{"formula": "Ag1 Na1 Pd1 Se2", "sg": "Cmc2_1", "xc": "DFT-HSE06", "calculated band gap [eV]": 0.53}